Simulation summary

crystal, system, method, remark, decimal logarithm of the permeability P (mol m⁻¹ s⁻¹ Pa⁻¹) of that simulation cell in the dilute-gas limit at 25 °C, decimal logarithm of the permeability P (mol m⁻¹ s⁻¹ Pa⁻¹) of that simulation cell in the dilute-gas limit at 200 °C, decimal logarithm of the permeability P (mol m⁻¹ s⁻¹ Pa⁻¹) of that simulation cell in the dilute-gas limit at 400 °C, decimal logarithm of the permeability P (mol m⁻¹ s⁻¹ Pa⁻¹) of that simulation cell in the dilute-gas limit at 900 °C
a-SiO2 after densification, "one N2 molecule, passing through a ring of 8 Si and 8 O at one periodic cell's bottleneck, centred 1.66 Å from the nearest atom of the undisturbed structure, closest contact 2.49 Å between N of the gas and O of the glass", transition-state theory on r²SCAN+rVV10, not checked against measurements; the glass is a bond-switching model; uncertain by an order of magnitude or more; a real film may be far more permeable, -45.9, -34.7, -28.9, -23.0